DFT results

PBE0-D3(BJ) on r2SCAN+rVV10 geometries predicts that the reaction Ta-O + H2S → Ta-SH + H-O of one molecule with one Ta-O bond in amorphous Ta2O5 (at one 2.01 Å bond picked for a low transition state, with the attacked Ta bonded to 5 O, and the leaving O to 3 Ta at angles of 100° and 141° to the bond) (remark: not checked against measurements; a learned potential made the glass; the search is unsure in glasses with a metal) has a relative energy ΔE of the reactant complex (free gas + empty glass = 0) of -0.09 eV.
RPBE//r2SCAN+rVV10 gives a neutral Pb atom on Ge's site in chlorine-passivated germanium (110) surface (1.36 nm² slab cell) (remark: r2SCAN+rVV10 missed its lab check; includes the strain of a crowded layer) an E_seg(6→surface), negative = favourable of -0.14 eV, a ΔE_seg(L6→L2), negative for favourable segregation of -0.19 eV, an E_seg (layer 6 → layer 3), negative if favorable of -0.09 eV and an E_seg(6→4), negative = favourable of -0.06 eV.
r2SCAN ΔSCF on r2SCAN+rVV10 geometries gives a surface Hf atom (bonded to 4 O, and to C and F of the adsorbate; 0.8 Å below the adsorbate-free surface's top heavy atom) beside intact adsorbed hexafluorobutadiene on bare m-HfO₂(001) surface (surface coverage 0.95 nm⁻²) (remark: its lab check passed, but had no case like this; the surface is metastable, as it has a lower form; at best metastable, as a reacted form is lower; a bond of the surface opens; less sure for a transition metal in a compound) a Hf 4f7/2 chemical shift referenced to the substrate's own Hf 4f7/2 line of -0.12 eV, a Hf 4f7/2 BE shift from the substrate line (initial-state part only) of -0.28 eV and a Hf 4f7/2 core-level shift from the substrate line (final-state part only) of 0.16 eV.
HSE06 predicts that substitutional carbon on the silicon site adjacent to substitutional germanium on the silicon site (CSi–GeSi) in low quartz (SiO₂) (total magnetic moment 0 μB for q = 0 and 1 μB for q = -1) (remark: one charge is never the lowest (negative U); one vibration describes it poorly; from an extrapolated curve; such values missed their lab check) has a Huang–Rhys S of the final charge state -1 after a vertical transition at the geometry of charge state 0 of 69.
transition-state theory with Eckart tunneling on ωB97M-V//ωB97X-D3(BJ) gives the protonolysis reaction In(CH₃)₃ + HN(CH₃)₂ → In(N(CH₃)₂)(CH₃)₂ + CH₄ in the gas phase (remark: this method missed its lab check on rates) a log10 of the ratio of reaction rate to collision rate at 100 °C in the high-pressure limit of -13.9, a log10 of the ratio of reaction rate to collision rate at 200 °C in the high-pressure limit of -12.4, a log10 of the ratio of reaction rate to collision rate at 300 °C in the high-pressure limit of -11.3 and a log10 of the ratio of reaction rate to collision rate at 400 °C in the high-pressure limit of -10.4.
PBEsol on r2SCAN geometries predicts that substitutional cadmium on the aluminum site (CdAl) in RhAl (Pm-3m) (element-rich limits at μi = μi(pure element) or where a vacancy formation energy reaches zero, other compounds neglected) (remark: not checked against measurements) has a heat of solution of bulk cadmium at the Rh-rich limit of -0.19 eV and a heat of solution of bulk cadmium at the Al-rich limit of 1.75 eV.
r2SCAN+rVV10 predicts that a surface Ga atom (bonded to H and 3 O; 0.1 Å above the adsorbate-free surface's top heavy atom) beside the adsorbed product of the step H2 → H* + H* (H2 dissociates at a bond to H) on bare (010) face of beta-Ga₂O₃ (surface coverage 0.73 nm⁻²) (remark: the surface is metastable, as it has a lower form; the product may have lower forms) has a bonded Ga–H distance of 1.53 Å, a d_min(Ga–O) of 1.86 Å and a longest Ga–O bond of 1.93 Å.
B3LYP-D4/C-PCM with no outer waters predicts that aqueous [Ru(NH3)3(H2O)4]⁴⁺ (capped trigonal prismatic, singlet) has a largest harmonic vibrational wave number ν̃ of 3767 cm⁻¹.